First-principles data

formula  symmetry  functional  result
CrI6In  C2  r²SCAN+U+rVV10 shifted to the HSE06 gap  refractive index at 589 nm at 30° to the c axis 2.70; n (λ = 589 nm, E at 29° to a) 2.81; n (λ = 589 nm, E at 27° to b) 2.84
Ca2PaRh2  C2/c  DFT-r2SCAN  closest Pa–Rh contact distance 2.47 Å; closest Ca–Rh contact distance 3.07 Å
C12H16O2  P21/c  r²SCAN+rVV10  electron effective mass for density of states calculations 7.7 mₑ; conduction-band effective DOS at room temperature 5.3e+20 cm^-3; energy separation to the next conduction band 0.00 eV; valence-band hole effective mass 6.9 mₑ; density of states effective mass of holes 9.9 mₑ; effective density of states in the valence band at room temperature 7.8e+20 cm^-3
Cu4Ga3PdY2  P-4m2  DFT-r2SCAN  4d orbital population per Y atom (occupied states) 2.0; centre of gravity of the occupied Y 4d states with respect to the Fermi energy -2.42 eV; 4d orbital population per Pd atom (occupied states) 9.4; centre of gravity of the occupied Pd 4d states with respect to the Fermi energy -3.21 eV; 3d orbital population per Cu atom (occupied states) 9.7; centre of gravity of the occupied Cu 3d states with respect to the Fermi energy -3.34 eV